Simulation summary

| Compound | System | Method | Remark | Lower principal epitaxial strain of the electrode on the film (tensile positive) [%] | Principal strain ε<sub>max</sub> of the electrode constrained to the film lattice (negative if compressive) [%] |
|---|---|---|---|---|---|
| ferroelectric Pca2_1 Hf<sub>0.5</sub>Zr<sub>0.5</sub>O<sub>2</sub>(001) film sandwiched between Ti-terminated TiN(111) electrodes under short-circuit conditions | ordered alloy, 8 cation layers thick, TiN (NaCl structure) strained to the film's in-plane lattice, single-domain state, abrupt interfaces, polarization zero at cubic fluorite | r2SCAN+rVV10 | not checked against measurements | 1.2 | 1.4 |